Calculations on a surface Al atom (bonded to 5 O, and to Cl of the adsorbate; 0.2 Å below the adsorbate-free surface's top heavy atom; one of 2 alike) beside intact adsorbed HfCl4 on clean α-Al₂O₃(11̄02) surface (coverage 0.82 per nm²) with r2SCAN ΔSCF on r2SCAN+rVV10 geometries (remark: its lab check passed, but had no case like this) yield an Al 2p3/2 core-level shift with respect to the substrate line of 0.06 eV, an initial-state component of the Al 2p3/2 binding energy shift with respect to the substrate line of 0.01 eV and a screening component of the substrate-referenced aluminum 2p3/2 binding-energy shift of 0.05 eV.
With r2SCAN ΔSCF on r2SCAN+rVV10 geometries, we obtain for a surface Al atom (bonded to 3 N, and to As of the adsorbate; 0.1 Å below the adsorbate-free surface's top heavy atom) beside intact adsorbed AsH3 on bare AlN(10-10) (coverage 1.08 per nm²) (remark: its lab check passed, but had no case like this; at best metastable, as a reacted form is lower) an Al 2p3/2 core-level shift with respect to the substrate line of 0.44 eV, an initial-state component of the Al 2p3/2 binding energy shift with respect to the substrate line of 0.40 eV and a screening component of the substrate-referenced aluminum 2p3/2 binding-energy shift of 0.04 eV.
With PBEsol ΔSCF on r2SCAN+rVV10 geometries, we obtain for an Al atom (bonded to 3 N, and to 3 Mo of the surface) of intact adsorbed Al(NMe2)3 on Mo(110) (clean surface) (coverage 0.89 per nm²) (remark: not checked against measurements) a core-level Al 2p3/2 binding-energy shift (relative to Al bonded to 3 N in gaseous Al(NMe2)3, after adding the adsorbate-free surface's work function) of -0.50 eV.
Calculations on an Al atom (bonded to 3 C, and to O of the surface) of intact adsorbed AlMe3 on β-Si₃N₄(0001) (6.0 OH/nm², 6.0 NH/nm²) (coverage 0.67 per nm²) with PBEsol ΔSCF on r2SCAN+rVV10 geometries (remark: not checked against measurements; the surface is metastable, as it has a lower form) yield an Al 2p3/2 CLS (ref. Al bonded to 3 C in TMAl gas) of -1.51 eV.
With r2SCAN ΔSCF on r2SCAN+rVV10 geometries, we obtain for an Al atom (bonded to H and 2 C, and to O of the surface) of intact adsorbed AlHMe2 on (101) face of alpha-cristobalite SiO₂ with 2.4 O-bound trimethylsilyl groups and 2.4 OH groups per square nanometre (coverage 0.61 per nm²) (remark: not checked against measurements; one of several forms of this termination) a core-level Al 2p3/2 binding-energy shift (relative to Al bonded to H and 2 C in gaseous AlHMe2) of -2.27 eV, an initial-state part of the Al 2p3/2 shift (relative to Al bonded to H and 2 C in gaseous AlHMe2) of -1.08 eV and a final-state (screening) part of the Al 2p3/2 shift (relative to Al bonded to H and 2 C in gaseous AlHMe2) of -1.19 eV.
With PBEsol ΔSCF on r2SCAN+rVV10 geometries, we obtain for an Al atom (bonded to 3 N, and to Ru of the surface) of intact adsorbed Al(NMe2)3 on Ru(0001) surface with a monolayer of hydrogen adsorbed at fcc hollow sites (coverage 0.99 per nm²) (remark: not checked against measurements; a bond of the surface opens) a core-level Al 2p3/2 binding-energy shift (relative to Al bonded to 3 N in gaseous Al(NMe2)3, after adding the adsorbate-free surface's work function) of -0.80 eV.
Calculations on an Al atom (in C3H9AlN; bonded to N, and to O and 2 Ir of the surface) of reacted AlH3(NMe3) (split into C3H11AlN (on Ir and O) and H (on Ir)) on Ir(111), with a quarter layer of O in fcc hollows (2×2) (coverage 0.98 per nm²) with PBEsol ΔSCF on r2SCAN+rVV10 geometries (remark: not checked against measurements; other products may be lower) yield a core-level Al 2p3/2 binding-energy shift (relative to Al bonded to 3 H and N in gaseous AlH3(NMe3), after adding the adsorbate-free surface's work function) of 0.31 eV.
Calculations on an Al atom (in CH3AlCl; bonded to C and Cl, and to Br of the surface) of reacted AlMe2Cl (split into CH3AlBrCl (with Br from the slab, with no bond to the surface) and CH3 (on Si)) on Br-covered Si(100)-p(2×1) with all dimers doubly occupied (one Br per dimer Si) (coverage 0.85 per nm²) with PBEsol ΔSCF on r2SCAN+rVV10 geometries (remark: not checked against measurements; other products may be lower) yield an Al 2p3/2 CLS (reference: Al bonded to 2 C and Cl in AlMe2Cl gas) of -1.02 eV.
Calculations on an Al atom (bonded to 3 H and N, and to 3 Cu of the surface) of intact adsorbed AlH3(NEtMe2) on bare Cu(111) (coverage 1.14 per nm²) with RPBE ΔSCF on r2SCAN+rVV10 geometries (remark: not checked against measurements; at best metastable, as a reacted form is lower) yield a core-level Al 2p3/2 binding-energy shift (relative to Al bonded to 3 H and N in gaseous AlH3(NEtMe2), after adding the adsorbate-free surface's work function) of -0.45 eV.
Calculations on an Al atom (bonded to O and 2 C, and to O of the surface) of intact adsorbed AlMe2(OiPr) on bare (1̄11) surface of monoclinic HfO₂ (coverage 0.76 per nm²) with r2SCAN ΔSCF on r2SCAN+rVV10 geometries (remark: not checked against measurements) yield a ΔEb(Al 2p3/2) relative to the Al site with bonds to O and 2 C in an isolated Me2Al(OiPr) molecule of -1.17 eV, an initial-state part of the Al 2p3/2 shift (relative to Al bonded to O and 2 C in gaseous AlMe2(OiPr)) of 0.14 eV and a core-hole screening contribution to the Al 2p3/2 shift relative to Al bonded to O and 2 C in gaseous dimethylaluminium isopropoxide of -1.31 eV.
With RPBE ΔSCF on r2SCAN+rVV10 geometries, we obtain for a surface Al atom (bonded to 6 Ru and 4 Al, and to Mg of the adsorbate; 0.1 Å below the adsorbate-free surface's top heavy atom; one of 2 alike) beside intact adsorbed MgCp2 on clean RuAl(110) surface (coverage 1.00 per nm²) (remark: its lab check passed, but had no case like this; partly dissociated, with a bond stretched by over 18%; at best metastable, as a reacted form is lower) an Al 2p3/2 core-level shift with respect to the substrate line of 0.24 eV.